hydroxylated monoclinic ZrO2(-111) surface (4.5 bridging OH/nm²), surface Zr atom (bonded to 7 O, and to O of the adsorbate; 1.2 Å below the adsorbate-free surface's top heavy atom) beside intact adsorbed CoCp(CO)2, surface coverage 0.75 nm⁻² by r²SCAN on r²SCAN+rVV10 geometries (remark: less sure, as electrons probably drifted into a level that the hole pulls down) → Bader charge of Zr with the core hole (hole charge included) 2.72 e